Simulation summary

At the r2SCAN level, Sr3B6O11F2 (space group P21) shows an electrons per atom (filled shells, B 2p) of 1.1, a band centre from the valence band top (filled shells, B 2p) of -5.50 eV, an electrons per atom (filled shells, O 2p) of 5.0, a band centre from the valence band top (filled shells, O 2p) of -3.17 eV, an electrons per atom (filled shells, F 2p) of 5.8 and a band centre from the valence band top (filled shells, F 2p) of -2.34 eV.

According to r2SCAN, Mn2GaAl (space group P4/mmm) has an electrons per atom (filled shells, Al 3p) of 2.4 and a band centre from the Fermi level (filled shells, Al 3p) of -3.85 eV.

At the r2SCAN+U+rVV10 level, Rb2AgMoBr6 (space group R-3m) shows an electrons per atom (filled shells, Br 4p) of 5.5 and a band centre from the valence band top (filled shells, Br 4p) of -2.09 eV.

According to r2SCAN+rVV10, K2Cd3Ge2S8 (space group C2) has an electrons per atom (filled shells, K 3p) of 6.0, a band centre from the valence band top (filled shells, K 3p) of -12.47 eV, an electrons per atom (filled shells, Cd 4d) of 10, a band centre from the valence band top (filled shells, Cd 4d) of -7.78 eV, an electrons per atom (filled shells, Ge 4s) of 1.2 and a band centre from the valence band top (filled shells, Ge 4s) of -9.92 eV.

According to r2SCAN+U+rVV10, C2H9Cl2NNiO4 (space group P21) has an electrons per atom (filled shells, C 2p) of 2.3, a band centre from the valence band top (filled shells, C 2p) of -5.59 eV, an electrons per atom (filled shells, O 2p) of 4.9, a band centre from the valence band top (filled shells, O 2p) of -3.96 eV, an electrons per atom (filled shells, Cl 3p) of 5.6 and a band centre from the valence band top (filled shells, Cl 3p) of -1.44 eV.

According to r2SCAN, LaPtAg (space group Pmma) has an electrons per atom (filled shells, La 5d) of 2.0, a band centre from the Fermi level (filled shells, La 5d) of -2.88 eV, an electrons per atom (filled shells, La 4f) of 0.2, a band centre from the Fermi level (filled shells, La 4f) of -2.41 eV, an electrons per atom (filled shells, Pt 5d) of 9.0 and a band centre from the Fermi level (filled shells, Pt 5d) of -3.24 eV.

At the r2SCAN level, HfVO4F (space group C2/m) shows an electrons per atom (filled shells, Hf 5d) of 1.5, a band centre from the valence band top (filled shells, Hf 5d) of -3.78 eV, an electrons per atom (filled shells, V 3d) of 2.9, a band centre from the valence band top (filled shells, V 3d) of -3.35 eV, an electrons per atom (filled shells, O 2p) of 4.8 and a band centre from the valence band top (filled shells, O 2p) of -2.37 eV.

According to r2SCAN, Na2PtF6 (space group P321) has an electrons per atom (filled shells, Pt 5d) of 7.4, a band centre from the valence band top (filled shells, Pt 5d) of -3.10 eV, an electrons per atom (filled shells, F 2p) of 5.6 and a band centre from the valence band top (filled shells, F 2p) of -3.33 eV.

At the r2SCAN+rVV10 level, Na2TeBr6 (space group R-3) shows an electrons per atom (filled shells, Te 5s) of 2.0, a band centre from the valence band top (filled shells, Te 5s) of -10.69 eV, an electrons per atom (filled shells, Te 5p) of 2.8, an electrons per atom (filled shells, Br 4p) of 5.4 and a band centre from the valence band top (filled shells, Br 4p) of -1.47 eV.

According to r2SCAN, TcP2O7 (space group P21) has an electrons per atom (filled shells, Tc 4d) of 4.7, a band centre from the valence band top (filled shells, Tc 4d) of -3.36 eV, an electrons per atom (filled shells, P 3p) of 1.1, a band centre from the valence band top (filled shells, P 3p) of -6.56 eV, an electrons per atom (filled shells, O 2p) of 5.0 and a band centre from the valence band top (filled shells, O 2p) of -4.20 eV.

At the r2SCAN level, Ca2RuGa3 (space group P63/mmc) shows an electrons per atom (filled shells, Ru 4d) of 7.6, a band centre from the Fermi level (filled shells, Ru 4d) of -1.72 eV, an electrons per atom (filled shells, Ga 4s) of 1.2, a band centre from the Fermi level (filled shells, Ga 4s) of -6.28 eV, an electrons per atom (filled shells, Ga 4p) of 2.5 and a band centre from the Fermi level (filled shells, Ga 4p) of -2.68 eV.

According to r2SCAN, La4PdGa12 (space group Im-3m) has an electrons per atom (filled shells, Ga 4s) of 1.1, a band centre from the Fermi level (filled shells, Ga 4s) of -5.88 eV, an electrons per atom (filled shells, Ga 4p) of 1.9 and a band centre from the Fermi level (filled shells, Ga 4p) of -2.95 eV.

According to r2SCAN, Nb2NiSe4 (space group C2/m) has an electrons per atom (filled shells, Ni 3d) of 8.6, a band centre from the Fermi level (filled shells, Ni 3d) of -2.50 eV, an electrons per atom (filled shells, Nb 4d) of 4.2, a band centre from the Fermi level (filled shells, Nb 4d) of -2.72 eV, an electrons per atom (filled shells, Se 4p) of 4.4 and a band centre from the Fermi level (filled shells, Se 4p) of -3.79 eV.

According to r2SCAN+rVV10, Rb3AuClF (space group P21/m) has an electrons per atom (filled shells, F 2p) of 5.9 and a band centre from the valence band top (filled shells, F 2p) of -2.29 eV.

According to r2SCAN, ordered CaCu2In0.5Ga1.5 (space group P-4m2) has an electrons per atom (filled shells, Ga 4s) of 1.4, a band centre from the Fermi level (filled shells, Ga 4s) of -6.34 eV, an electrons per atom (filled shells, Ga 4p) of 2.8 and a band centre from the Fermi level (filled shells, Ga 4p) of -2.54 eV.

At the r2SCAN level, Gd2(C2O4)(HPO3)2·4H2O (space group P-1) shows an electrons per atom (filled shells, Gd 5d) of 1.1, a band centre from the valence band top (filled shells, Gd 5d) of -3.34 eV, an electrons per atom (filled shells, Gd 4f) of 7.1, a band centre from the valence band top (filled shells, Gd 4f) of -2.19 eV, an electrons per atom (filled shells, H 1s) of 0.5 and a band centre from the valence band top (filled shells, H 1s) of -5.40 eV.